1. titanium molybdenum silicide TiMo5Si2 in P-4m2: DFT-r2SCAN formation energy -0.44 eV per atom
2. Ca2IrCu3 intermetallic in R-3m: DFT-r2SCAN formation energy -0.27 eV per atom
3. cesium samarium tin sulfide CsSmSnS3 in P21/m: r²SCAN+rVV10 formation energy -1.59 eV per atom
4. TiNiRh2 intermetallic in P4/mmm: DFT-r2SCAN formation energy -0.61 eV per atom
5. potassium cerium protactinium selenide K2CePaSe4 in P2/m: r²SCAN+rVV10 formation energy -1.78 eV per atom
6. potassium strontium titanium arsenide K4Sr2TiAs4 in Cc: r²SCAN+rVV10 formation energy -0.97 eV per atom
7. calcium platinum neptunium oxide CaPtNpO6 in P-31c: DFT-r2SCAN formation energy -2.34 eV per atom
8. CrFe7Al4 in P-3m1: DFT-r2SCAN formation energy -0.13 eV per atom
9. KEuFeH6 in F-43m: DFT-r2SCAN formation energy -0.34 eV per atom
10. Mg3NiPd12 intermetallic in P4/mmm: DFT-r2SCAN formation energy -0.34 eV per atom
11. AcCrTeO6 in P312: r²SCAN+U formation energy -2.42 eV per atom
12. YIn2AlSe6 in C2/c: r²SCAN+rVV10 formation energy -1.06 eV per atom
13. Ba3Ca2Bi4 intermetallic in C2/m: r²SCAN+rVV10 formation energy -1.07 eV per atom
14. yttrium oxide Y3O in R-3c: DFT-r2SCAN formation energy -1.51 eV per atom
15. C10H40Mn2N10S6Sn2 in P-1: r²SCAN+rVV10 formation energy -0.30 eV per atom
16. Cu2Tl3Br2Cl5 in I4/mmm: r²SCAN+U+rVV10 formation energy -0.87 eV per atom
17. YMg2Ti3S8 in R-3m: DFT-r2SCAN formation energy -1.72 eV per atom
18. barium rhodium arsenide BaRhAs in P213: r²SCAN+rVV10 formation energy -1.02 eV per atom
19. scandium hafnium niobium oxide Sc2HfNbO in P4/mmm: DFT-r2SCAN formation energy -1.17 eV per atom
20. iron iridium oxide Fe2IrO6 in Pnnm: r²SCAN+U formation energy -1.23 eV per atom
21. C12H11CdN5O6 in P-1: r²SCAN+rVV10 formation energy -0.16 eV per atom
22. Cs4NpO5 in I4/m: r²SCAN+rVV10 formation energy -2.37 eV per atom
23. InRa3S4Cl in I4/mcm: r²SCAN+rVV10 formation energy -2.08 eV per atom
24. CaH2Br2 in P-1: DFT-r2SCAN formation energy -1.34 eV per atom